- HfN (#225), W substituting for Hf at the cation-centred (111) coherent twin boundary: r2SCAN meta-GGA Bader charge of W at the site nearest the fault plane 1.13 e, d$_{NN}$(W), site closest to fault plane 2.273 Å, Q$_{Bader}$(W), far from the fault 1.19 e, shortest interatomic distance to W at a site far from the fault 2.283 Å, relaxation volume Ω$_{rel}$ in the bulk-like region distant from the fault -2.8 Å³
- Ni-site W in amorphous Ni$_{55}$W$_{45}$, site-averaged: r2SCAN meta-GGA (remark: a learned potential made the glass) Bader partial charge of tungsten 0.28 e, W Bader volume 14.6 Å³, magnetic moment on W 0 Bohr magnetons, minimum interatomic distance to W 2.43 Å
- Ta$_4$N$_5$ (#87), W substituting for Ta: r2SCAN meta-GGA partial charge on tungsten from Bader analysis 1.72 e, magnetic moment on the W atom 0 Bohr magnetons, defect relaxation volume -1.0 Å³, d$_{min}$(W-N) 2.08 Å
- an extra W atom in amorphous Si2N2O, charge +3, mean over cells' lowest sites: r2SCAN meta-GGA (remark: a learned potential made the glass; the guest binds to a flaw of the glass in some cells) Bader partial charge of tungsten 1.73 e, N↑ − N↓ 1 Bohr magnetons
- pristine tungsten (110) substrate, surface W atom (bonded to 10 W, and to Mg of the adsorbate; 0.1 Å below the adsorbate-free surface's top heavy atom; one of 2 alike) beside intact adsorbed MgCp2, adsorption density 0.88 nm⁻²: r2SCAN on r2SCAN+rVV10 geometries (remark: partly dissociated, with a bond stretched by over 18%) atoms-in-molecules (AIM) charge on W in the ground state -0.27 e, final-state partial charge on W from Bader analysis, including the charge of the core hole -0.86 e
- W interstitial in a-Al$_3$O$_3$N, q = 0, cell-to-cell mean: r2SCAN meta-GGA (remark: a learned potential made the glass) Bader charge of W in the initial state of the migration 0.04 e, total spin magnetic moment at the initial NEB endpoint 2 Bohr magnetons, distance between W and the closest neighboring atom in the initial configuration for migration 2.04 Å, glass strain energy at the initial minimum of the migration path 6.87 eV
- Ni$_3$Si (#221), W substituting for Ni: r2SCAN meta-GGA partial charge on tungsten from Bader analysis 0.60 e, magnetic moment on the W atom 0 Bohr magnetons, defect relaxation volume 8.0 Å³, d$_{min}$(W-Ni) 2.50 Å, d$_{min}$(W-Si) 2.58 Å
- amorphous Al2O3 between W(110) electrodes, W atom (bonded to 1 O at 2.23 Å, 8 W at 2.67 to 3.27 Å and 2 Al at 3.00 to 3.13 Å; in the electrode's outer plane) in a stack: r2SCAN meta-GGA (remark: one small model of the interface; the stack has a lower, rebuilt form) tungsten net charge from Bader partitioning of the ground-state density 0.10 e
- bare Co(0001), W atom (in Cl3OW; bonded to O and 3 Cl, and to 3 Co of the surface) of reacted WOCl4 (split into Cl3OW (on Co) and Cl (on Co)), coverage 1.19 per nm²: r2SCAN on r2SCAN+rVV10 geometries (remark: other products may be lower) atoms-in-molecules (AIM) charge on W in the ground state 1.78 e, final-state partial charge on W from Bader analysis, including the charge of the core hole 1.36 e, increase in the adsorbate's Bader electron population with the core hole (an overestimate of the charge transfer) 1.18
- OsAl (#221), vacancy-mediated W diffusion, on the Al sublattice, in a pair with one Al vacancy: r2SCAN meta-GGA (remark: in the lowest pair an atom of Os has filled the Al vacancy and left its own site empty) QTAIM charge of W in the ground-state configuration 1.04 e, μ(W) in the lowest-energy state 0 Bohr magnetons, ΔV$_{rel}$ (ground state) 1.8 Å³, minimum W-Os distance in the ground state 2.58 Å, minimum W-Al distance in the ground state 2.93 Å
- interstitial W atom in organosilicate glass (SiCOH) with 25% CH$_2$ bridges, net charge +2, mean of per-cell minimum-energy sites: r2SCAN meta-GGA (remark: the glass is a bond-switching model) Bader partial charge of tungsten 1.77 e, N↑ − N↓ 2.7 Bohr magnetons
- W interstitial in a-TiB$_2$, atom relaxed after insertion at the largest voids, unweighted mean over sites: r2SCAN meta-GGA (remark: a learned potential made the glass) electrons lost by W at its resting site (Bader analysis) 0.63 e, Bader volume of W at rest 14.8 Å³, local magnetic moment of W in the relaxed position 0 Bohr magnetons, shortest W–X distance (X = any atom), relaxed geometry 2.19 Å